{"formula": "Mg3PN", "sg": "Pnma", "xc": "r2SCAN with spin–orbit coupling", "valence spin splitting [meV]": 0.00, "valence spin splitting coefficient α [eV Å]": 0.00, "conduction spin splitting [meV]": 0.00, "conduction spin splitting coefficient α [eV Å]": 0.00}